Simulation summary

In- and Nb-codoped o-HfO$_{2}$ (Pca2₁), In at 6.25% and Nb at 6.25% of the cation sublattice, zero pressure, one Hf$_{28}$In$_{2}$Nb$_{2}$O$_{64}$ SQS | r²SCAN+rVV10 | volume per cation site 33.10 Å³ | mean polar displacement of the anions from their fluorite sites 0.286 Å
gas-phase electron-impact dissociative ionization e + BFI$_{2}$ → BFI⁺ + I + 2e | ωB97M-V//ωB97X-D3(BJ) (remark: not checked against measurements) | thermochemical threshold energy at 0 K 10.70 eV
native copper oxide modeled as Cu$_{2}$O(100) with 5.6 bridging OH nm⁻², reaction butanal → butanal* (bound by its C and its O), supercell area of 1.43 nm² | r²SCAN+rVV10 | length of the new C-O bond in the product 1.42 Å | length of the new O-Cu bond in the product 1.84 Å
hexagonal BN, Si$_{\mathrm{i}}$ center | DD-RSH-CAM (remark: a lower state may be missing; this method missed its lab check) | transition level above valence band (-2/-3) 6.28 eV | transition level below conduction band (-2/-3) 0.45 eV
an antiparallel bilayer of CdI2-type PbCl2 on InSe in AbbA AcB stacking, sites lettered from the bottom, anions in capitals, strained to a common lattice | HSE06-D3(BJ) on r²SCAN+rVV10 geometries (remark: not checked against measurements; sensitive to the layer spacing, which this method didn't relax) | energy relative to AbbA BaC stacking 105.31 meV per unit cell
a-Si$_{3}$N$_{4}$ with an areal density of 4.3 per nm² for NH$_{2}$ and 4.3 per nm² for NH, reaction N-H* + Hf(NMe2)4 → N-Hf(NMe2)3* + HNMe2 (Hf(NMe2)4 = tetrakis(dimethylamido)hafnium) at a full inhibitor layer of acetic acid (bound by AcOH + NH2* → C2H3O2* + NH3; 4.3 per nm²), less one molecule per cell,, 1.16 nm² supercell, gas pressure 10 Pa | transition-state theory on r²SCAN+rVV10 (remark: not checked against measurements; its edge-sharing tetrahedra may be unusually reactive; one patch of a glass that a learned potential made; the slab has a lower form; with estimated vibrations) | Arrhenius activation energy of the reaction from the adsorbed state (250 °C) 1.20 eV | log10 of the prefactor of the reaction from the adsorbed state in s⁻¹ (250 °C) 13.1 | log10 of the rate constant of the reaction from the adsorbed state in s⁻¹ (250 °C) 1.6 | log10 of the reverse rate constant in s⁻¹ (250 °C) 4.8 | log10 of the reaction probability per collision (250 °C) -9.6
Ir (space group Fm-3m), sheared along [-1-12] on (111), cell otherwise free to relax | DFT-r2SCAN (remark: past the first instability in r2SCAN) | lowest phonon frequency (over a small supercell's wavevectors without the translations, negative if imaginary, at 17.5% shear strain) -1.47 THz
aqueous-phase conversion of [Ni(H$_{3}$SiO$_{4}$)(H$_{2}$O)$_{5}$]⁺ to [Ni(H$_{3}$SiO$_{4}$)(OH)(H$_{2}$O)$_{4}$] with release of H⁺, ligand, in any protonation state: silicate | ωB97M-V/C-PCM//B3LYP-D4 with no outer waters and a literature proton hydration energy (remark: the same calculation in ωB97M-V/SMD missed its lab check) | pKa at 25 °C 9.4
the reaction Al(N(CH3)2)3* + TaCl5* → Al(N(CH3)2)3Cl* + TaCl4* on Al-terminated Al3Ta(110) | r²SCAN+rVV10//rev-vdW-DF2 (remark: the same calculation in rev-vdW-DF2 missed its lab check) | activation barrier from the separately adsorbed reactants 1.30 eV
elementary step NH* + O* → OH* + N* on NbSi$_{2}$(10-12) with Si termination | rev-vdW-DF2 (remark: not checked against measurements; the surface itself rearranges) | reaction energy (each species adsorbed separately) 0.83 eV
TiN (space group Fm-3m), free-standing (100) nanofilm (thickness 1.06 nm), 5 monolayers | RPBE on rescaled r²SCAN geometries | density of states at the Fermi level 0.451 states/(eV atom)
GaN (space group P6$_{3}$mc), Ni substituting for Ga at a c-type threading screw dislocation (TSD), b = [0001], line direction [0001], lowest-energy core found, one defect every 10.4 Å along the line | DFT-r2SCAN | distance from Ni to its nearest atom (at the core, charge 0) 1.86 Å | Löwdin charge of Ni (at the core, charge 0) 0.88 e | Hirshfeld moment of Ni (at the core, charge 0) 0.67 μB | distance of its best site from the core's centre (charge 0) 1.1 Å | excess Voronoi volume of its best site in the clean core (charge 0) 9.0 %